DFT results

Calculations on the Ca_Hf–Sn_Hf center in monoclinic HfO2 in P21/c (charge -1, spin 1/2, about C1 symmetry, nucleus: O with 3 Hf at 2.05 to 2.13 Å, 4.93 Å from the atom with the most spin) with DD-PBE0 on HSE06 geometries (remark: this charge is never the stable one) yield an isotropic hyperfine interaction with the oxygen-17 nucleus of -3.00 MHz, a ¹⁷O dipolar hyperfine coupling T (A∥ = a_iso + 2T) of -3.00 MHz and a local spin population from Voronoi analysis of 0.016 electrons. With r2SCAN on HSE06 geometries, we obtain for interstitial Ni in alpha-Al2O3 in R-3c (charge +3, spin 1/2, about Ci symmetry, nucleus: O with 1 Ni at 1.85 Å and 4 Al at 1.91 to 2.17 Å, 1.85 Å from the atom with the most spin, mean of 2 alike) (remark: in a test radical the isotropic part was over 25% off the all-electron value) an isotropic hyperfine interaction with the oxygen-17 nucleus of -11.5 MHz and a ¹⁷O dipolar hyperfine coupling T (A∥ = a_iso + 2T) of -1.24 MHz. Calculations on Nb on Zr's site next to interstitial H in monoclinic ZrO2 in P21/c (charge -1, spin 1/2, about C1 symmetry, nucleus: O with 3 Zr at 2.15 to 2.20 Å, 1 H at 2.26 Å and 1 Nb at 2.26 Å, 2.26 Å from the atom with the most spin) with DD-PBE0 on HSE06 geometries yield an isotropic hyperfine interaction with the oxygen-17 nucleus of 2.14 MHz, a ¹⁷O dipolar hyperfine coupling T (A∥ = a_iso + 2T) of -2.10 MHz and a local spin population from Voronoi analysis of 0.016 electrons. With DD-PBE0 on HSE06 geometries, we obtain for the C_O–F_O center in ZrHfO4 in Pc (polar orthorhombic phase, Hf and Zr in alternate (001) planes, charge 0, spin 1/2, on the O site with 1 Hf and 2 Zr at a mean 2.11 Å and the O site with 2 Hf and 2 Zr at a mean 2.19 Å, about C1 symmetry, nucleus: O with 2 Hf at 2.12 to 2.23 Å and 2 Zr at 2.15 to 2.27 Å, 2.55 Å from the atom with the most spin) (remark: this charge is never the stable one) an isotropic hyperfine interaction with the oxygen-17 nucleus of -22.1 MHz, a ¹⁷O dipolar hyperfine coupling T (A∥ = a_iso + 2T) of -8.56 MHz, a ¹⁷O quadrupole coupling constant of -1.12 MHz and a local spin population from Voronoi analysis of 0.056 electrons.